DFT results

Compound  Symmetry  System  Theory  Remark  Surface energy σ [J m-2]
ZrTaW2C4  P21/m  (010) surface, 7.8 Å film  r2SCAN meta-GGA  -  3.07
(10$\bar{1}$0) Mo$_{2}$PtC surface  P$\bar{3}$m1  7.5 Å thick layer  GGA-PBEsol  -  2.37
(11$\bar{2}$0) LiMgH$_{3}$ surface  R$\bar{3}$  7.4 Å thick layer  PET-OMat-S+D3(BJ) (machine-learned potential)  -  0.80
(100) ZrNiCuSi$_{2}$ surface  I$\bar{4}$m2  5.6 Å thick layer  GGA-PBEsol  -  2.39
(010) Mg$_{2}$ZrIr$_{3}$ surface  Cmmm  20.1 Å thick layer  DFT-LDA  doubtful: it includes the strain energy of another functional's geometry  2.43
(010) Mg$_{2}$Cd$_{3}$STe$_{4}$ surface  Cm  4.5 Å thick layer  PET-OMAD-S (machine-learned potential)  -  0.28
(010) Cu$_{2}$CdIn$_{2}$Se$_{5}$ surface  Cm  6.2 Å thick layer  HSE12  doubtful: it includes the strain energy of another functional's geometry  0.48
(11$\bar{2}$0) Zr$_{4}$InC$_{2}$S surface  P$\bar{6}$m2  6.7 Å thick layer  HISS  doubtful: it includes the strain energy of another functional's geometry  2.34
(101) Ga$_{6}$Sn surface  P4/nbm  9.4 Å thick layer  HSE06 hybrid DFT  doubtful: it includes the strain energy of another functional's geometry  0.52
(110) HfSnS$_{3}$Se surface  Imm2  15.6 Å thick layer  HSE12s  doubtful: it includes the strain energy of another functional's geometry  0.37
(10$\bar{1}$1) Li$_{2}$CeN$_{2}$ surface  P$\bar{3}$m1  10.7 Å thick layer  PET-OMat-S (machine-learned potential)  -  0.67
(11$\bar{2}$0) BaCaNi$_{4}$Ge$_{2}$ surface  P$\bar{6}$m2  8.1 Å thick layer  r2SCAN meta-GGA  -  1.19
In2PSb  P-3m1  (10-10) surface, 3.4 Å film  PBEsol+D3(BJ)  doubtful: it includes the strain energy of another functional's geometry  0.85
(100) Nb$_{2}$WSi$_{2}$ surface  P4/mbm  6.6 Å thick layer  r2SCAN meta-GGA  -  2.51
(100) ZrTiSi surface  P4/nmm  3.8 Å thick layer  WC  doubtful: it includes the strain energy of another functional's geometry  2.38
(100) La$_{2}$SbO$_{2}$ surface  I4/mmm  8.0 Å thick layer  GGA-PBEsol  -  0.85
Hf2ZrNbN4  I-4m2  (100) surface, 6.7 Å film  HSEsol  doubtful: it includes the strain energy of another functional's geometry  1.73
(100) Nb$_{4}$Au surface  C2/m  13.4 Å thick layer  HSE06 hybrid DFT  doubtful: it includes the strain energy of another functional's geometry  3.43
(010) Cd$_{3}$Hg$_{2}$Se$_{2}$Te$_{3}$ surface  Cm  6.7 Å thick layer  HSE06 hybrid DFT  -  0.22
CuZrF6  C2/m  (001) surface, 12.4 Å film  r2SCAN meta-GGA  -  0.21
(10$\bar{1}$0) Y$_{3}$NiIn$_{5}$ surface  P$\bar{6}$2m  6.4 Å thick layer  PET-OMat-S (machine-learned potential)  -  0.86
(11$\bar{2}$0) CdAlSbS surface  R3m  6.4 Å thick layer  N12  doubtful: it includes the strain energy of another functional's geometry  0.40
(100) Ta$_{2}$WB$_{2}$ surface  P4/mbm  18.2 Å thick layer  GGA-PBEsol  -  4.05
(010) La$_{2}$YScO$_{6}$ surface  P2$_{1}$/c  8.9 Å thick layer  GGA-PBEsol  -  1.07
(11$\bar{2}$0) Mo$_{2}$GaC surface  R3m  6.0 Å thick layer  HSE12  doubtful: it includes the strain energy of another functional's geometry  2.57
NiCuTe  F-43m  (110) surface, 10.2 Å film  HSE06 hybrid DFT  doubtful: it includes the strain energy of another functional's geometry  0.73
(100) RhPd$_{5}$ surface  Cmmm  7.7 Å thick layer  WC  doubtful: it includes the strain energy of another functional's geometry  2.08
(100) TiMo surface  Pmmn  8.9 Å thick layer  EAM (force field)  -  1.74
(010) RbAu$_{2}$PSe$_{4}$ surface  I222  12.0 Å thick layer  HSE06 hybrid DFT  -  0.07
(110) TiVWMn surface  F$\bar{4}$3m  8.5 Å thick layer  MACE-MPA-0 (machine-learned potential)  -  2.33
NaCoF3  Pnma  (100) surface, 11.2 Å film  r2SCAN meta-GGA  not the ground state  0.65
(001) V$_{3}$W$_{3}$Mo surface  P$\bar{1}$  12.1 Å thick layer  MACE-MPA-0 (machine-learned potential)  -  3.82